DFT results

Within CCSD(T)//ωB97X-D3(BJ), the removal of one chlorine atom from an isolated InFCl molecule to leave InF (remark: not checked against measurements) is found to have a D_0 of 1.63 eV. the removal of one fluorine atom from an isolated SiFClBrI molecule to leave SiClBrI was studied in ωB97M-V//ωB97X-D3(BJ) (remark: not checked against measurements), where its D_0 equals 6.41 eV. homolytic cleavage of the La–O bond in gaseous LaO was studied in PBE0-D3(BJ)//ωB97X-D3(BJ) (remark: not checked against measurements; includes a large, rough spin-orbit shift; an atom's spin-orbit lowering may be too small), where its D_0 equals 7.67 eV. Within PBE0-D3(BJ)//ωB97X-D3(BJ), the gas-phase dissociation PtBr2(CO) → PtBr(CO) + Br (remark: not checked against measurements; includes a large, rough spin-orbit shift) is found to have a D_0 of 2.21 eV. Within PBE0-D3(BJ)//ωB97X-D3(BJ), the removal of one chlorine atom from an isolated TiCl(NH₂) molecule to leave Ti(NH₂) (remark: not checked against measurements) is found to have a D_0 of 4.99 eV. Within B2GP-PLYP-D3(BJ)//ωB97X-D3(BJ), the gas-phase dissociation SiMe3(NHMe) → SiMe2(NHMe) + CH3 (remark: not checked against measurements) is found to have a D_0 of 3.79 eV. the removal of one chlorine atom from an isolated MnCl₂ molecule to leave MnCl was studied in CCSD(T)//ωB97X-D3(BJ) (remark: not checked against measurements), where its D_0 equals 4.50 eV. the gas-phase dissociation AlCl(NiPr2) → Al(NiPr2) + Cl was studied in B2GP-PLYP-D3(BJ)//ωB97X-D3(BJ) (remark: not checked against measurements), where its D_0 equals 3.33 eV. Within PBE0-D3(BJ)//ωB97X-D3(BJ), the gas-phase dissociation Hf(NMe2)(OH)3 → Hf(NMe2)(OH)2 + OH (remark: not checked against measurements) is found to have a D_0 of 5.45 eV. Within B2GP-PLYP-D3(BJ)//ωB97X-D3(BJ), the gas-phase dissociation c-C4F8O → C4F7O (SMILES F[C]1OC(F)(F)C(F)(F)C1(F)F) + F (parent molecule: octafluorotetrahydrofuran) (remark: not checked against measurements) is found to have a D_0 of 5.07 eV. the removal of one fluorine atom from an isolated MoF₄(NH₂) molecule to leave MoF₃(NH₂) was studied in PBE0-D3(BJ)//ωB97X-D3(BJ) (remark: not checked against measurements), where its D_0 equals 4.52 eV. Within B2GP-PLYP-D3(BJ)//ωB97X-D3(BJ), the gas-phase dissociation InMe2(NCO) → InMe2 + NCO (remark: not checked against measurements) is found to have a D_0 of 4.30 eV.